DFT results

crystal; symmetry; method; remark; result
La2CoGaSb; P4/mmm; r²SCAN+rVV10; -; "PDOS(EF) of lanthanum 5d orbitals per eV per atom of La 0.48; PDOS(EF) of lanthanum 4f orbitals per eV per atom of La 0.059; PDOS(EF) of cobalt 3d orbitals per eV per atom of Co 0.25; PDOS(EF) of gallium 4s orbitals per eV per atom of Ga 0.010; PDOS(EF) of gallium 4p orbitals per eV per atom of Ga 0.35; PDOS(EF) of antimony 5s orbitals per eV per atom of Sb 0.009"
trigonal Ac3Ga5SnO14; P321; r²SCAN shifted to the HSE06 gap; -; "refractive index n (λ → ∞) 1.86; high-frequency dielectric constant 3.48; n at 589 nm 1.89; Δn (long-wavelength limit) 0.015; birefringence at 589 nm 0.015; Abbe number 46"
AlSiAs3; Pnma; r2SCAN; -; "energy above the ground-state hull 74 meV per atom; cohesive energy (E_coh) 3.62 eV atom⁻¹; crystal density 4.56 g cm⁻³"
SrLaMnNbO6; Pc; r²SCAN+U; -; "average net Bader charge per Sr atom 1.62 e; average net Bader charge per La atom 2.16 e; average net Bader charge per Mn atom 1.55 e; average net Bader charge per Nb atom 2.81 e; average net Bader charge per O atom -1.36 e"
triclinic Rb2Ga2O(PO4)2; P-1; r2SCAN; -; "Rb-site Vzz 3.96 ×10²¹ V/m²; EFG asymmetry parameter η at the Rb site 0.61; modulus of the rubidium nuclear quadrupole coupling e²Qq/h 12.8 MHz; highest NQR transition frequency for Rb 6.78 MHz; Ga-site Vzz -5.82 ×10²¹ V/m²; EFG asymmetry parameter η at the Ga site 0.29"
Tm2Mo2C3; C2/m; r2SCAN; -; "C11 338 GPa; C12 110 GPa; C13 112 GPa; C22 310 GPa; C23 92.9 GPa; C33 292 GPa"
orthorhombic GdTi2O5; Pbam; r²SCAN+U; -; "maximum sphere-projected spin moment 6.88 μ_B; E(best non-AM order) − E(best AM order) 0.0 meV per magnetic atom"
orthorhombic CsGdBeS3; Cmcm; r²SCAN+rVV10; -; "hole effective mass along the a axis 0.42 m_0; effective mass of holes in the c direction 7.4 m_0; b-axis hole mass mh,b 8.4 m_0"
tetragonal Ti4NbPt5; P4/mmm; r2SCAN; -; "average net Bader charge per Ti atom 1.41 e; average net Bader charge per Nb atom 1.12 e; average net Bader charge per Pt atom -1.35 e"
orthorhombic Mg3RhIn; Cmcm; r2SCAN; -; "PDOS(EF) of rhodium 4d orbitals per eV per atom of Rh 0.35; PDOS(EF) of indium 5s orbitals per eV per atom of In 0.036; PDOS(EF) of indium 5p orbitals per eV per atom of In 0.66"
orthorhombic Mn2Fe5Si8O24; Pnnm; r²SCAN+U; -; formation enthalpy -2.6 eV atom⁻¹
Ba2LaRh4Sb3; P-4m2; r2SCAN; -; "logarithmic volume derivative of the magnetic moment 3.02; hydrostatic bulk modulus 87.0 GPa"
triclinic C9H20Cl2O4Ti; P-1; r²SCAN+rVV10; -; formation enthalpy -0.6 eV atom⁻¹
Rb2Li2ZrTe4; C222; r²SCAN+rVV10; -; "electron effective mass mn* (density of states) 1.8 m_0; effective density of states in the conduction band at 300 K 6e+19 per cm³; energy separation to the next conduction band 0.07 eV; effective mass of a hole (m*h) 0.70 m_0; hole DOS mass mdh 0.70 m_0; valence band effective density of states Nv at 300 K 1.5e+19 per cm³"
tetragonal Ti5Ru4Ag; P4/mmm; r2SCAN; -; "interband ε2 at 0.5 eV 55; interband ε2 at 0.75 eV 32; interband ε2 at 1 eV 25; interband ε2 at 1.25 eV 25; interband ε2 at 1.5 eV 24; interband ε2 at 2 eV 30"
cubic K3CrF6; Fm-3m; r²SCAN+U; elastically unstable; "C11 105 GPa; C12 12.1 GPa; C44 -4.2 GPa"